First-principles data

| Crystal | Space group | System | Functional | Remark | Result |
|---|---|---|---|---|---|
| K2PbCr2O8 | #166 | neutral Pb self-interstitial, 26-site supercell | DD-r2SCANH | - | calculated energy gap between occupied and unoccupied states 0.785 eV; net spin magnetization integrated over the cell 2 μ_B; maximum local spin moment 0.966 μ_B |
| Ga6N2P3As | #156 | neutral Ga vacancy (next to 3 N and 1 P), 48-site supercell | HSE06 | doubtful: the moment doesn't fit the electron count, so bands are partly filled on this k-mesh | calculated energy gap between occupied and unoccupied states 0.000 eV; net spin magnetization integrated over the cell 2 μ_B; maximum local spin moment 0.482 μ_B |
| TiGe3O8 | #47 | Sb-for-Ge substitution (site 2 of 3), 1 of 9 replaced | r2SCAN | - | calculated energy gap between occupied and unoccupied states 0.000 eV |
| MgGeP2 (magnesium germanium phosphide) | #115 | neutral P antisite on the Ge site, 32-site supercell | PBEsol+D3(BJ) | - | calculated energy gap between occupied and unoccupied states 0.000 eV |